Calculated properties

MgGa2PbAs4 in I-42m, (211) surface plane / r²SCAN+rVV10 / E_surf: 0.81 J m-2
Al2SiSe in I-42d / strained cells' levels (r²SCAN, without spin-orbit coupling) / DP constant for holes: 0.9 eV
Ba2ZnSb2 in Ibam / hybrid DFT (HSE06) / magnetic moment per atom: 0.00 Bohr magnetons per atom
Rb2Al2Sb2O7 in P-3m1 / r²SCAN+rVV10 / magnetic moment per atom: 0.00 Bohr magnetons per atom